According to PW6B95-D3(BJ)//ωB97X-D3(BJ), the initial complex formed between Al(CH3)2Cl and CH3CH2OH in the gas phase before protolytic cleavage to Al(CH3CH2O)(CH3)2 and HCl (spin multiplicity 1) (remark: not checked against measurements) has a H − H(separated reactants) at 298 K of -97.1 kJ mol⁻¹.
According to PBE0-D3(BJ)//ωB97X-D3(BJ), the reactant complex of the gas-phase ligand exchange RuOF4 + SiH2Cl2 → RuOClF3 + SiH2ClF (singlet) (remark: not checked against measurements) has a H − H(separated reactants) at 298 K of -10.9 kJ mol⁻¹.